Calculated properties

Task: estimate the rev-vdW-DF2 result for hexagonal WMoBi2Br2 (space group P-6m2).
Answer: net magnetic moment 0.09 μB/atom

Task: estimate the PBEsol+U result for monoclinic Na2NiTiO4 (space group P2/m) (+0.75% biaxial strain in the (100) plane).
Answer: net magnetic moment 0.25 μB/atom

Q: What does DFT (PBEsol) give for ilmenite-type MnNiO3 (space group R-3)?
A: The net magnetic moment is 0.20 μB/atom.
Experimentally, it has a saturation moment per atom of 0.088 μB (298 K, room temperature, not ground state).

Q: What does DFT (PBEsol) give for rock-salt VO (space group Fm-3m) (+3% biaxial strain in the (110) plane)?
A: The net magnetic moment is 0.00 μB/atom.

Task: estimate the DFT (PBE) result for orthorhombic FeCoPd (space group Imm2).
Answer: net magnetic moment 1.59 μB/atom

Q: What does DFT (PBE) give for tetragonal LaPtMnGe2 (space group P4/nmm)?
A: The net magnetic moment is 0.00 μB/atom.

Q: What does DFT (PBEsol) give for tetragonal W2CoAl5 (space group P4/mmm) (+0.5% uniaxial strain along [100])?
A: The net magnetic moment is 0.20 μB/atom.

Q: What does DFT (r2SCAN) give for tetragonal AgCrTaO4 (space group P4_322)?
A: The net magnetic moment is 0.00 μB/atom.